Calculated properties

reaction 1/2 [RhCl(CO)2]2(g) + 1/6 (CH3)2NNH2(g) → Rh(s) + 1/3 HCN(g) + 2 CO(g) + HCl(g) | CCSD(T) with measured sublimation enthalpies | 298 K reaction enthalpy: 1.18 eV
reaction Ir(EtCp)(chd)(g) + 69/4 O2(g) → Ir(s) + 13 CO2(g) + 17/2 H2O(g), chd: 1,3-cyclohexadiene | CCSD(T) with measured sublimation enthalpies | 298 K reaction enthalpy: -76.73 eV